amorphous indium gallium oxide with an atomic In:Ga ratio of 1:2, O atom (bonded to 1 In and 2 Ga; 2.56 Å from the defect) at an O vacancy holding one H (charge -1; as H on metal; the missing O was bonded to 1 In and 2 Ga; nearest metals Ga at 1.7 Å, Ga at 1.9 Å, In at 2.2 Å, In at 3.2 Å and Ga at 3.5 Å) by HSE06 on r2SCAN geometries (remark: such values missed their lab check; a learned potential made the glass; the structure isn't a minimum in HSE06; metals trap two of the electrons, and in HSE06 such forms are almost never as stable as charge +1) -> C_Q(¹⁷O) 5.32 MHz
first transition state for aqueous cleavage of the Y-O bond in YF₂(H₂O)-OY(OH)₂(H₂O), a cluster model of Y₂O₃, by H₂O₂ with its O-O bond intact, 3 further explicit waters, etchant at 1 mol/L, a path on which the metal first binds the new group; at this point: Y-O forms by B3LYP-D4/C-PCM -> distance between the central Y and the leaving O 2.261 Å, imaginary-mode frequency ν_i (magnitude) 99 cm-1, forming Y–O bond distance 2.992 Å, angle of the bond being formed to the leaving-group bond 71 °
Ni3Sn4 in C2/m, Ni3Sn4-type structure, axes b < c < a, β = 105°, in tension along [001], other stresses relaxed by RPBE (remark: not checked against measurements) -> nominal tensile strain at the stress maximum 10 %
a shorted capacitor of polar (Pca21) Hf0.5Zr0.5O2 (111) between Ir(111) electrodes, 10 cation planes thick, ordered alloy, fcc Ir strained to fit the film, abrupt single-domain model, polarization counted from cubic fluorite by r2SCAN+rVV10 (remark: not checked against measurements) -> out-of-plane electric field E_z inside the film (negative if antiparallel to P) 0.6 MV/cm